## gaseous SnCl2(OiPr)2
PBE0-D3(BJ) results
Sn-L bond length (L bound through Cl): 2.315 Å
Sn-L bond length (L bound through O): 1.930 Å
intrinsic atomic orbital charge on the central Sn: 1.56 e
QTAIM charge on the central Sn: 2.27 e

## gaseous SnCl(NH2)⁻, doublet, anion of: amidochlorotin
ωB97X-D3(BJ) results
internuclear separation R(Sn–Cl): 2.547 Å
internuclear separation R(Sn–N): 2.113 Å
∠Cl–Sn–N: 96 degrees

## gaseous SnCl2(NHMe2)
PBE0-D3(BJ) results
Sn-L bond length (L bound through Cl): 2.421 Å
Sn-L bond length (L bound through N): 2.360 Å
intrinsic atomic orbital charge on the central Sn: 0.69 e
QTAIM charge on the central Sn: 1.19 e

## gaseous SnCl3(NEt2)⁺, doublet, cation of: trichloro(diethylamido)tin
ωB97X-D3(BJ) results
remark: the ion is at best metastable
centre-to-ligand Sn–Cl distance: 2.254 Å
internuclear separation R(Sn–N): 2.130 Å
minimum Cl-Sn-Cl angle: 113 degrees
maximum bond angle θ(Cl-Sn-Cl): 116 degrees
minimum bond angle θ(Cl–Sn–N): 103 degrees
largest angle subtended at Sn by Cl and N: 106 degrees

## gaseous SnCl2(NH2)2, name: diamidodichlorotin
ωB97X-D3(BJ) results
centre-to-ligand Sn–Cl distance: 2.309 Å
centre-to-ligand Sn–N distance: 1.988 Å
angle between two Sn–Cl bonds: 106 degrees
minimum bond angle θ(Cl–Sn–N): 105 degrees
largest angle subtended at Sn by Cl and N: 116 degrees
angle between two Sn–N bonds: 110 degrees

## gaseous SnCl2(AsH3)⁺, doublet, cation of: (arsine)dichlorotin
ωB97X-D3(BJ) results
centre-to-ligand Sn–Cl distance: 2.284 Å
internuclear separation R(Sn–As): 2.680 Å
∠As–Sn–Cl: 98 degrees
angle between two Sn–Cl bonds: 112 degrees

## gaseous SnCl(OMe)⁺, doublet, cation of: chloro(methoxo)tin
ωB97X-D3(BJ) results
internuclear separation R(Sn–Cl): 2.290 Å
internuclear separation R(Sn–O): 2.295 Å
∠Cl–Sn–O: 87 degrees

## gaseous SnCl2(thf)⁺, doublet, cation of: dichloro(tetrahydrofuran)tin
ωB97X-D3(BJ) results
centre-to-ligand Sn–Cl distance: 2.283 Å
internuclear separation R(Sn–O): 2.111 Å
angle between two Sn–Cl bonds: 115 degrees
minimum bond angle θ(Cl–Sn–O): 98 degrees
largest angle subtended at Sn by Cl and O: 99 degrees

## transition state for gas-phase ligand exchange between SnCl4 and Zn(C2H5)2 to give Sn(C2H5)Cl3 and Zn(C2H5)Cl, singlet-state reaction
ωB97X-D3(BJ) results
breaking Sn–Cl bond length: 2.32 Å
bond order (Mayer) of the Sn–Cl bond undergoing cleavage: 0.92
breaking Zn–C bond length: 2.01 Å
bond order (Mayer) of the Zn–C bond undergoing cleavage: 0.78
length of the forming Sn–C bond: 2.79 Å
BO_Mayer(Sn–C) of the forming bond: 0.26

## gas-phase proton-transfer reaction SnCl2 + HCOOH → Sn(HCOO)Cl + HCl
ωB97X-D3(BJ) results
length of the reacting Sn–Cl bond in the first reactant: 2.35 Å
MBO of the reacting Sn–Cl bond in reactant 1: 1.01
Sn Hirshfeld charge (first reactant): 0.49 e
second reactant's reacting H–O bond length: 0.97 Å
BO_Mayer(H–O) of the reacting bond in reactant 2: 0.95

## saddle point for gas-phase formation of Sn(SiClF2)Cl3 from SnCl4 and SiF2 by insertion, singlet-state reaction
ωB97X-D3(BJ) results
breaking Sn–Cl bond length: 2.41 Å
bond order (Mayer) of the Sn–Cl bond undergoing cleavage: 0.73
length of the forming Sn–Si bond: 2.77 Å
BO_Mayer(Sn–Si) of the forming bond: 0.58
length of the forming Si–Cl bond: 2.63 Å
BO_Mayer(Si–Cl) of the forming bond: 0.41

## gaseous SnCl3(OSiMe3), name: trichloro(trimethylsiloxo)tin
ωB97X-D3(BJ) results
centre-to-ligand Sn–Cl distance: 2.283 Å
internuclear separation R(Sn–O): 1.905 Å
angle between two Sn–Cl bonds: 109 degrees
minimum bond angle θ(Cl–Sn–O): 108 degrees
largest angle subtended at Sn by Cl and O: 111 degrees